DFT results

We ran DFT (PBEsol) on I randomly substituted for Cu in Cu in Fm-3m (5.8 for every 100 atomic sites of the perfect crystal) (remark: the lattice partly rebuilt itself on relaxing; a cell changed shape, which a film might not allow; not fully relaxed) and found that its typical nearest-neighbour I–I separation is 3.42 angstrom, its typical separation of I from its nearest Cu neighbour is 2.58 angstrom and its typical nearest-neighbour Cu–Cu separation is 2.45 angstrom.